Calculated properties

Task: estimate the DFT-LDA result for PbSi4C4Sn (space group P3m1).
Answer: density of states within about 0.2 eV of the Fermi level 0.168 states/eV per atom

Q: What does LDA (VWN) give for Mg3Ru2Ag (space group P4/mmm, #123)?
A: The density of states within about 0.2 eV of the Fermi level is 1.013 states/eV per atom, the spin polarisation near the Fermi level is 1.11 % and the largest spin moment on one atom is 0.428 μB.